Calculated properties

1. ZnBeTe$_2$ (zinc beryllium telluride) [I-42d]: r2SCAN+rVV10 calculated band gap 2.32 eV
2. Y4O4S3 [Amm2]: DD-r2SCANH with spin-orbit coupling calculated band gap 3.58 eV
3. Mg-Ni-Ga compound Mg$_3$Ni$_2$Ga [Fd-3m]: r2SCAN with the coupling to phonons Sommerfeld coefficient γ (r2SCAN, SOC-corrected where applicable) 6.55 mJ/(mol K²)
4. AgCd$_2$AlS$_4$ (silver cadmium aluminum sulfide) [Pmn2$_1$], (120)-oriented surface: DFT-r2SCAN surface energy γ 0.40 J/m²